Formula  System  Functional  Remark  Shortest Re-Re internuclear distance in the cluster [Å]  Distance to the nearest surface O atom [Å]  net Bader charge of the cluster [e]  Total Hirshfeld spin moment of the cluster [Bohr magnetons]  E_adh, frozen free-cluster reference (positive = bound) [eV]
adsorbed rhenium cluster of 6 atoms on clean monoclinic HfO2(-111)  most favorable lying-down configuration  r²SCAN+rVV10  the flat form isn't level  2.28  1.99  0.42  0.0  9.95